{"compound": "hafnium disilicide", "space_group": "Cmcm, no. 63", "system": "free-standing wire, 0.82 nm across and running along [100],, 12 atoms per repeat, as Hf4Si8", "method": "DFT (r2SCAN)", "remark": "partly reconstructed from the ideal cut", "mean change in bond length on relaxing from the ideal cut [%]": 1.0, "largest distance between nuclei across the wire [Å]": 7.8}